Simulation summary

PBEsol gives RbCdSb (rubidium cadmium antimonide) [P6_3/mmc, #194] a bulk modulus of 23 GPa.
MACE-MPA-0 (machine-learned potential) gives Ti6TaMoGe4 (titanium tantalum molybdenum germanide) [C2/m, #12] a bulk modulus of 153 GPa.